Formula & Space group & Theory & Remark & Excess enthalpy over a mechanical mixture of F$\bar{4}$3m ZnS and F$\bar{4}$3m ZnSe [meV per atom] \\
\hline
Zn4SeS3 & P-43m & r²SCANh & doubtful: it includes the strain energy of another functional's geometry & 5.360 \\